Simulation summary

| Crystal | Space group | Functional | Remark | Result | measured |
|---|---|---|---|---|---|
| tetragonal Ca2Pd3ZnGa4 | #115 | DFT-r2SCAN | - | gallium 4p occupation number per atom 2.5; Ga 4p-band center vs. EF (occupied states) -2.78 eV | - |
| tetragonal CdBi2 | #139 | r²SCAN+rVV10 | - | average atomic basin volume of cadmium from Bader analysis 27.1 Å3; average atomic basin volume of bismuth from Bader analysis 33.3 Å3 | - |
| orthorhombic CaMg5Pd2 | #71 | DFT-r2SCAN | - | EFG Vzz (Ca) 3.00 ×10²¹ V/m²; calcium electric field gradient (EFG) asymmetry parameter 0.07; abs(CQ) for Ca 2.96 MHz; highest ν_NQR(Ca) 0.634 MHz; EFG Vzz (Pd) -1.80 ×10²¹ V/m²; palladium electric field gradient (EFG) asymmetry parameter 0.36 | - |
| monoclinic K3Ca2USe6 | #12 | r²SCAN+rVV10 shifted to the HSE06 gap | - | static refractive index n(0) 2.21; ion-clamped dielectric constant 4.88; n(589 nm) 2.37; Δn(λ → ∞) 0.091; Δn(589 nm) 0.137; photon energy at which the direct absorption coefficient reaches 1 μm⁻¹ 2.83 eV | - |
| tetragonal LaPtCuGe2 | #129 | DFT-r2SCAN | - | bare conduction-electron plasma energy Ep 5.06 eV; minimum unscreened plasma energy over polarizations 3.93 eV; lowest-energy plasmon 14.23 eV; solar absorptivity of the opaque material 43 %; T_vis of a 10 nm film 32 %; width of the hyperbolic region 0.00 eV | - |
| monoclinic CuFe3(PO4)4 | #6 | r²SCAN+U | - | site-projected magnetic moment of Cu -1.00 μ_B | - |
| cubic RbSm3F10 | #225 | DFT-r2SCAN | - | bulk modulus 90 GPa | - |
| orthorhombic ScTi2Ni4Ge4 | #71 | DFT-r2SCAN | - | shortest Ni–Ge distance 2.33 Å; shortest Ti–Ge distance 2.71 Å; shortest Sc–Ge distance 2.75 Å | - |
| BiAs2S4 | P1 | r²SCAN shifted to the HSE06 gap with spin–orbit coupling | - | calculated offset of the absorption onset above the band gap 0.18 eV; photon energy at which the direct absorption coefficient reaches 10 μm⁻¹ 1.94 eV; direct absorption coefficient at 589 nm 14 per μm; ideal PCE at 0.5 μm absorber thickness (direct transitions only) 26.7 % | - |
| monoclinic La2PtCu | #11 | DFT-r2SCAN | - | cell volume per atom 25.2 Å³ per atom | - |
| CsPtH2F8 | P-1 | DFT-r2SCAN | - | net magnetization 0.00 μ_B/atom | - |
| monoclinic LiLaNpO5 | #15 | DFT-r2SCAN | - | enthalpy of formation -3.16 eV/atom | - |
| rhombohedral Y2TiAl3 | #166 | DFT-r2SCAN | metallic, and in good metals electrons carry most of the heat | Pugh ratio (K/G) 1.30; longitudinal elastic wave velocity (vl) 6.41 km/s; transverse speed of sound 3.95 km/s; average sound velocity 4.36 km/s; Debye temp. 471 K; theoretical minimum κL 1.0 W/m·K | - |
| monoclinic C7H7NO4S | #14 | r²SCAN with spin–orbit coupling | - | spin splitting of the valence band 0.00 meV; spin-splitting parameter α of the valence band 0.00 eV Å; conduction-electron spin splitting 0.00 meV; k-linear conduction-band spin-splitting coefficient 0.00 eV Å | - |
| orthorhombic K4RaCl6 | #63 | r²SCAN+rVV10 | - | energy above the convex hull 34 meV/atom; E_coh 3.64 eV/atom; crystallographic density Dx 2.86 g/cc; E_form (SOC) -2.439 eV/atom | - |
| tetragonal Ta2FePtSn2 | #122 | DFT-r2SCAN | - | tantalum 5d occupation number per atom 3.9; VBM-referenced center of mass of the occupied Ta 5d partial DOS -2.23 eV; iron 3d occupation number per atom 7.0; VBM-referenced center of mass of the occupied Fe 3d partial DOS -1.35 eV; platinum 5d occupation number per atom 8.8; VBM-referenced center of mass of the occupied Pt 5d partial DOS -4.55 eV | - |
| monoclinic La2NiGe2 | #12 | DFT-r2SCAN | - | average interband ε₂ between 800 and 2500 nm 26 | - |
| cubic Hg3Se2Cl2 | #199 | r²SCAN+rVV10 | - | Pugh ratio (K/G) 4.60; longitudinal elastic wave velocity (vl) 2.20 km/s; transverse speed of sound 0.90 km/s; average sound velocity 1.02 km/s; Debye temp. 102 K; theoretical minimum κL 0.25 W/m·K | - |
| monoclinic ordered LaBr0.5Cl2.5 | #6 | r²SCAN+rVV10 | - | energy offset between the first and second valence bands 0.03 eV | - |
| orthorhombic NbNiRu | #38 | DFT-r2SCAN | - | N_4d(EF) of Nb in states/(eV·Nb atom) 0.50; N_3d(EF) of Ni in states/(eV·Ni atom) 0.59; N_4d(EF) of Ru in states/(eV·Ru atom) 0.52 | - |
| orthorhombic Ca2Ni2Al | #71 | DFT-r2SCAN | - | bulk modulus 56 GPa | - |
| tetragonal YRuIn5 | #123 | DFT-r2SCAN | - | reflectance trough wavelength 650 nm; reflectivity at the dip 50 % | - |
| tetragonal Ti2Ni2SnSb | #122 | DFT-r2SCAN | - | bare conduction-electron plasma energy Ep 2.80 eV; minimum unscreened plasma energy over polarizations 2.71 eV; lowest-energy plasmon 16.25 eV; solar absorptivity of the opaque material 55 %; T_vis of a 10 nm film 19 %; width of the hyperbolic region 0.00 eV | - |
| rhombohedral Ti2Co2Sn | #166 | DFT-r2SCAN | - | net magnetization 0.23 μ_B/atom | - |
| monoclinic Ag2TcCl4F2 | #12 | DFT-HSE06 | - | calculated VBM–CBM gap 2.71 eV | - |
| trigonal Sr3MgV2O9 | #164 | DFT-HSE06 | - | calculated VBM–CBM gap 2.58 eV | - |
| monoclinic Ti7Bi3 | #12 | DFT-r2SCAN | - | average atomic basin volume of titanium from Bader analysis 14.9 Å3; average atomic basin volume of bismuth from Bader analysis 30.1 Å3 | - |
| Pd6Zn5Si | Immm | DFT-r2SCAN | - | R(450 nm) 42 %; R(550 nm) 53 %; R(633 nm) 64 %; R(650 nm) 66 % | - |
| cubic Zr7Zn | #225 | DFT-r2SCAN | - | zirconium 4d occupation number per atom 3.2; Zr 4d-band center vs. EF (occupied states) -1.34 eV; zinc 3d occupation number per atom 9.9; Zn 3d-band center vs. EF (occupied states) -6.83 eV | - |
| monoclinic Sb2Se3 | #12 | r²SCAN+rVV10 shifted to the HSE06 gap | - | n(589 nm) at 16° from the a axis 4.21; refractive index at 589 nm at 22° to the c axis 5.27; nb(589 nm) 5.90 | Sb2Se3 (amorphous): refractive index = 4.013 (at 633 nm, ellipsometry) |
| tetragonal ordered SrZn2Sn0.5Ge1.5 | #115 | DFT-r2SCAN | - | enthalpy of formation -0.41 eV/atom | - |
| KLu5S8 | C2/m | r²SCAN+rVV10 | - | energy offset between the first and second valence bands 0.00 eV | - |